First-principles data

When Mg3MoN3 (Cmcm) is calculated with PET-OMAD-S (machine-learned potential), the atomic volume is 11.9 Å³/atom.
When the neutral Sb vacancy (VSb) in Ca4Au3Sb (I4/mmm) (calculated in a cell of 32 atoms) is calculated with r²SCAN+D3(BJ)-ATM+SOC, the density of states N(E) averaged over approximately E_F ± 0.4 eV is 0.460 states/eV per atom.